compound & symmetry & functional & result \\
\hline
Sc$_{2}$Pt$_{2}$SnTe & P-4m2, no. 115 & DFT-HSE06 & calculated least direct gap 0.55 eV \\
La$_{3}$GeI$_{5}$ & P2$_{1}$/m, no. 11 & HSE06+D3 & calculated least direct gap 0.54 eV; calculated band gap with spin-orbit coupling 0.50 eV; density 5.46 g/cm³; energy above competing phases 82 meV/atom \\
Tc4O11F6 & P-1 & DFT-HSE06 & calculated least direct gap 3.08 eV \\
Cs$_{2}$SrI$_{4}$ & I4/mmm, no. 139 & DFT-HSE06 & calculated least direct gap 4.10 eV \\
SrAlSiH & P3m1, no. 156 & DFT-r2SCAN & calculated least direct gap 1.50 eV \\
olivine LiMgAsO$_{4}$ & - & DFT-HSE06 & calculated least direct gap 5.81 eV \\
Cs3H(SH)2 & C2/m & DFT-HSE06 & calculated least direct gap 3.76 eV \\
Cs2CeBr6 & Fm-3m & DFT-HSE06 & calculated least direct gap 2.66 eV \\